Simulation summary

With PBEsol+SOC, we obtain for the Fe-Ni-Al compound FeNi2Al4 (I4/mmm) a density of states within about 0.2 eV of the Fermi level of 0.498 states/eV per atom, a largest spin moment on one atom of 0.933 μB and a largest orbital moment on one atom, in size of 0.017 μB.
With WC, we obtain for the Pd-Ag-Zn-Ga compound Pd4Ag2ZnGa (P4/mmm) a density of states within about 0.2 eV of the Fermi level of 0.282 states/eV per atom.
With DFT (LDA), we obtain for BaRuPF (P4/nmm) (uniaxial strain ∥ [100]: +2%) a density of states within about 0.2 eV of the Fermi level of 0.325 states/eV per atom.
Calculations on the Nb-Fe-Ir compound Nb4FeIr3 (I4/mmm) with DFT-r2SCAN yield a density of states within about 0.2 eV of the Fermi level of 0.990 states/eV per atom, a shear modulus (Hill average) of 76.22 GPa, a Young's modulus (Hill average) of 208.3 GPa, an elastic constant C11 of 306.9 GPa, an elastic constant C12 of 243.4 GPa and an elastic constant C13 of 207.1 GPa.
With rSCAN, we obtain for the Nb-Ta-Al compound Nb2TaAl (P4/mmm) a density of states within about 0.2 eV of the Fermi level of 0.597 states/eV per atom and a mean Fermi velocity of 3.451 10⁵ m/s.
With WC, we obtain for the Ta-W-Mn compound Ta5WMn4 (P4/mmm) (at 12 gigapascals) a density of states within about 0.2 eV of the Fermi level of 0.515 states/eV per atom.
With LDA+SOC, we obtain for the hafnium titanium molybdenum silicide HfTi4MoSi4 (P4/m) a density of states within about 0.2 eV of the Fermi level of 0.489 states/eV per atom.
Calculations on the barium nickel germanide BaNiGe2 (Cmcm) (lattice parameters set to CaNiGe2 values) with DFT-PBEsol yield a density of states within about 0.2 eV of the Fermi level of 0.595 states/eV per atom, a shear modulus (Hill average) of 56.05 GPa, a Young's modulus (Hill average) of 148.5 GPa, a Poisson's ratio (Hill average) of 0.325, a longitudinal speed of sound in a polycrystal of 5.221 km/s and a transverse speed of sound in a polycrystal of 2.661 km/s.